Computed values

formula	system	theory	remark	result
AlMe3 adsorbed on α-cristobalite SiO2(101) with 4.9 NH2 per nm²	intact molecule, surface coverage 0.61 nm^-2	ωB97M-V//r2SCAN+rVV10	not checked against measurements; counts from the monomer, though the vapour can be largely dimers; the surface is metastable, as it has a lower form	adsorption energy (negative if bound) -1.49 eV
amorphous InGaZnO_x (In/Ga/Zn molar ratio 2/1/1)	O atom (bonded to 2 In and 1 Ga; to 2 In and 2 Ga without the defect; 3.87 Å from the defect) at interstitial H (charge +1; as a hydroxyl; nearest metals Zn at 2.4 Å, Ga at 2.5 Å, In at 2.6 Å, In at 2.7 Å and In at 2.7 Å)	LAK on r2SCAN geometries	such values missed their lab check; a learned potential made the glass; the sign means little, as η is near 1	quadrupole coupling C_Q of ¹⁷O -3.88 MHz
substitution of H2NSO3⁻ for H2O in aqueous [Al(H2O)6]³⁺ to form [Al(H2NSO3)(H2O)5]²⁺	ligand, in any protonation state: sulfamate	r2SCAN-D4/SMD//B3LYP-D4 with no outer waters	the same calculation in ωB97M-V/SMD missed its lab check; the method's mean absolute error on like measurements is 8.8 log units	log10 of the binding constant at 25 °C 4.5
W_Si in free-standing monolayer WSi2N4	-	HSE06 hybrid DFT	-	most stable charge with Fermi level in mid gap 0.00 e; highest stable charge 1 e; lowest stable charge -1 e
Σ11 (113)[1-10] symmetric tilt grain boundary in fcc Ir	T = 0 K, tension ⊥ GB, fixed transverse cell, 22-site bicrystal, min. width 2.7 Å, GB–GB distance 13 Å, E_cut = 450 eV	r2SCAN meta-GGA	not checked against measurements; usually a few % past an instability	ideal tensile strength (the highest normal stress) 36.6 GPa
amorphous InGaZnO_x (In/Ga/Zn molar ratio 3/1/2)	O atom (bonded to 1 In, 1 Ga and 2 Zn; 2.85 Å from the defect) at interstitial H (charge -1; as a hydroxyl; nearest metals Zn at 2.3 Å, Ga at 2.4 Å, Zn at 2.7 Å, In at 2.8 Å and Ga at 2.8 Å)	HSE06 on r2SCAN geometries	such values missed their lab check; a learned potential made the glass; it may ionize in a larger cell; metals trap two of the electrons, and in HSE06 such forms are almost never as stable as charge +1; includes a lasting rearrangement of the glass	quadrupole coupling C_Q of ¹⁷O -2.19 MHz
MnP-type NiSi	vacancy-assisted diffusion of substitutional Ru on Ni sites, path: the lowest for long-range travel along one line	DFT (PBEsol)	a rival form or path lies close; it may have changed its form; not checked against measurements	migration barrier at +2% biaxial strain in the (001) plane 2.759 eV
H/Si(100)-(2×1) (1 ML, one H per dimer atom)	surface Si atom (bonded to 3 Si, and to Hf of the adsorbate; 0.2 Å above the adsorbate-free surface's top heavy atom) beside the adsorbed product of the step Si-H* + Hf(MeCp)2Me(OMe) → Si-Hf(MeCp)2(OMe)* + CH4, adsorption density 0.85 nm⁻²	r2SCAN on r2SCAN+rVV10 geometries	the product may have lower forms	Bader charge of Si (ground state) -0.04 e; Bader charge of Si (with the core hole, counting its charge) -1.25 e